Calculated properties

Within DFT-PBE, an isolated sheet of Hf1 S2 Se2 Zr1 is found to have a conduction band minimum below the vacuum level of 5.1 eV.